Simulation summary

Within BLYP, the (110) InPdPtSc surface (space group F-43m, No. 216) (6.9 Å film) (remark: doubtful: it includes the strain energy of another functional's geometry) is found to have a surface energy of 0.76 J/m2.
Within DFT-r2SCAN, the (101) Fe4NbPt5 surface (space group P4/mmm, No. 123) (10.8 Å film) is found to have a surface energy of 2.19 J/m2.
the (10-10) InS2Te surface (space group R-3m, No. 166) (6.5 Å film) was studied in WC (remark: doubtful: it includes the strain energy of another functional's geometry), where its surface energy equals 0.38 J/m2.
Within DFT-r2SCAN, the (100) Pd2Si2Sr surface (space group I4/mmm, No. 139) (8.5 Å film) is found to have a surface energy of 1.09 J/m2.
The (100) surface of Hf2NiZnN (space group P4/nmm) (11.9 Å film) was studied in DFT-HSE06 (remark: doubtful: it includes the strain energy of another functional's geometry), where its surface energy equals 1.60 J/m2.
the (100) ordered In0.25Ga0.75N surface (space group I-42m, No. 121) (4.6 Å film) was studied in MACE-MPA-0 (machine-learned potential), where its surface energy equals 1.73 J/m2.
Within PET-OMat-S (machine-learned potential), the (100) ordered In0.8Al0.2P0.8Sb0.2 surface (space group I-4m2, No. 119) (4.2 Å film) is found to have a surface energy of 0.44 J/m2.
the (11-20) AgPt2Sc4Zn surface (space group R-3m, No. 166) (9.3 Å film) was studied in HISS (remark: doubtful: it includes the strain energy of another functional's geometry), where its surface energy equals 1.32 J/m2.
The (110) surface of CoNi3Cu2 (space group P4mm) (7.0 Å film) was studied in DFT-HSE06 (remark: doubtful: it includes the strain energy of another functional's geometry), where its surface energy equals 1.25 J/m2.
The (100) surface of AgCu (space group P4/nmm) (5.7 Å film) was studied in EAM (force field), where its surface energy equals 1.17 J/m2.
the (100) ordered AlP0.6As0.4 surface (space group C2, No. 5) (17.6 Å film) was studied in rSCAN (remark: doubtful: it includes the strain energy of another functional's geometry), where its surface energy equals 1.61 J/m2.
Within r2SCAN+D4, the (11-20) As2In5N3 surface (space group R-3m, No. 166) (3.5 Å film) (remark: doubtful: it includes the strain energy of another functional's geometry) is found to have a surface energy of 0.44 J/m2.
Within r2SCAN+D4, the (100) Ag5InSr surface (space group I-4m2, No. 119) (7.2 Å film) is found to have a surface energy of 0.98 J/m2.
the (110) Al2CuPt3 surface (space group P4/mmm, No. 123) (4.0 Å film) was studied in MACE-MPA-0 (machine-learned potential), where its surface energy equals 1.39 J/m2.
Within DFT-PBEsol, the (100) Cu2S3Sn surface (space group Cmc2_1, No. 36) (11.4 Å film) is found to have a surface energy of 0.30 J/m2.
the (001) B3TaTi surface (space group Cmcm, No. 63) (10.7 Å film) was studied in HSE03 (remark: doubtful: it includes the strain energy of another functional's geometry), where its surface energy equals 3.96 J/m2.
Within r2SCAN+SOC, the (110) surface of In3Te (space group P4/mmm) (5.6 Å film) is found to have a surface energy of 0.28 J/m2.
Within SG4, the (001) Ge2Zn2Zr surface (space group Cmcm, No. 63) (9.5 Å film) (remark: doubtful: it includes the strain energy of another functional's geometry) is found to have a surface energy of 1.48 J/m2.
the (11-20) AlCo surface (space group P3m1, No. 156) (6.7 Å film) was studied in HSE03 (remark: doubtful: it includes the strain energy of another functional's geometry), where its surface energy equals 1.56 J/m2.
the (010) MnS4TiV surface (space group Cm, No. 8) (4.9 Å film) was studied in DFT-PBEsol, where its surface energy equals 0.87 J/m2.
the (10-10) Cu4Sc3Si2 surface (space group P-62m, No. 189) (16.4 Å film) was studied in DFT-HSE06 (remark: doubtful: it includes the strain energy of another functional's geometry), where its surface energy equals 1.89 J/m2.
Within DFT-PBEsol, the (110) Sr4Te5Y surface (space group I4/m, No. 87) (21.7 Å film) is found to have a surface energy of 0.52 J/m2.
the (010) BaO2Zn surface (space group Pna2_1, No. 33) (11.0 Å film) was studied in optB88-vdW (remark: doubtful: it includes the strain energy of another functional's geometry), where its surface energy equals 0.65 J/m2.
The (10-10) surface of MgSn5 (space group P-62m) (14.8 Å film) was studied in DFT-HSE06 (remark: doubtful: it includes the strain energy of another functional's geometry), where its surface energy equals 0.30 J/m2.
Within MACE-MPA-0 (machine-learned potential), the (100) As2BaNbRh surface (space group I-4m2, No. 119) (12.2 Å film) is found to have a surface energy of 1.03 J/m2.
the (110) CuRuZn2 surface (space group Fm-3m, No. 225) (6.2 Å film) was studied in PET-OMat-S (machine-learned potential), where its surface energy equals 1.44 J/m2.
Within DFT-PBEsol, the (001) C3Sc2W2 surface (space group C2/m, No. 12) (5.2 Å film) is found to have a surface energy of 2.47 J/m2.
Within MACE-MPA-0 (machine-learned potential), the (110) HfMn3Ta2 surface (space group P4/mmm, No. 123) (8.6 Å film) is found to have a surface energy of 2.31 J/m2.
Within DFT-HSE06, the (11-20) GaMg3 surface (space group P-6m2, No. 187) (9.5 Å film) (remark: doubtful: it includes the strain energy of another functional's geometry) is found to have a surface energy of 0.73 J/m2.
the (100) CaGa3Zn surface (space group I-4m2, No. 119) (4.2 Å film) was studied in DFT-r2SCAN, where its surface energy equals 0.94 J/m2.
Within SG4, the (100) surface of MgCu5 (space group C2/m) (7.8 Å film) (remark: doubtful: it includes the strain energy of another functional's geometry) is found to have a surface energy of 1.86 J/m2.
the (001) Ag2BaGeS4 surface (space group I222, No. 23) (11.9 Å film) was studied in PBEsol+D3(BJ) (remark: doubtful: it includes the strain energy of another functional's geometry), where its surface energy equals 0.68 J/m2.